Computed values

Crystal	System	Theory	Remark	Result
MoI₄* + Si* → MoI₃* + SiI* on Si-terminated Mo₃Si(110) with a Si precoverage of 8.9 per nm²	1.35 nm² cell	rev-vdW-DF2	this method missed its lab check on clean surfaces' barriers	ETS − EIS, with the reactants adsorbed separately as the initial state 0.51 eV
reaction Ni(tmeda)Cl₂* + Al(CH₃)₃* → Ni(tmeda)Cl* + Al(CH₃)₃Cl* on Al-terminated NiAl(100)	tmeda: tetramethylethylenediamine	RPBE//rev-vdW-DF2	the barrier may be far too high, as the path may not begin at the reactant's lowest pose; only an estimate, as no saddle converged	ETS − EIS, with the reactants adsorbed separately as the initial state 0.53 eV
the reaction Hf(MeCp)2* + H* → Hf(MeCp)* + MeCpH* on Hf/N-terminated HfN(100)	MeCpH: 1-methylcyclopentadiene	r²SCAN+rVV10//rev-vdW-DF2	the same calculation in rev-vdW-DF2 missed its lab check; only an estimate, as no saddle converged	ETS − EIS, with the reactants adsorbed separately as the initial state 1.64 eV
the reaction H2O* + Cl* → HCl* + OH* on Al/Ru-terminated RuAl(110)	-	optB88-vdW//rev-vdW-DF2	the same calculation in rev-vdW-DF2 missed its lab check	ETS − EIS, with the reactants adsorbed separately as the initial state 0.88 eV
surface step Rh(hfac)* + O* → Rh(CF₃C(O)CC(CF₃)O)* + OH* on Rh(100)	hfac: hexafluoroacetylacetonate	optB88-vdW//rev-vdW-DF2	the same calculation in rev-vdW-DF2 missed its lab check; a bond is so stretched that an adsorbate may be little more than its pieces; the barrier may be too low, as DFT didn't follow the whole path	ETS − EIS, with the reactants adsorbed separately as the initial state 1.26 eV
the reaction Me-amd* + O* → CH3NC(CH3)NCH2* + OH* on Co(0001)	Me-amd: N,N'-dimethylacetamidinate	RPBE//rev-vdW-DF2	-	ETS − EIS, with the reactants adsorbed separately as the initial state 1.32 eV
surface step MoO₂F₂* + B* → MoO₂F* + BF* on an Mo(110) slab carrying 23.2 preadsorbed B atoms per nm²	1.12 nm² cell	RPBE//rev-vdW-DF2	-	ETS − EIS, with the reactants adsorbed separately as the initial state 1.23 eV; transition-state destabilization relative to the clean surface, both energies referenced to the gas (positive = less stable) 1.62 eV
the reaction Ir(C2H4)2(Cp)* + O* → Ir(cyclo[CCHCHCHCH])(C2H4)2* + OH* on Ir(211) precovered with 7.7 O per nm²	1.82 nm² cell	rev-vdW-DF2	this method missed its lab check on clean surfaces' barriers; the barrier may be too high, as the path starts above the reactants' lowest state	ETS − EIS, with the reactants adsorbed separately as the initial state 1.15 eV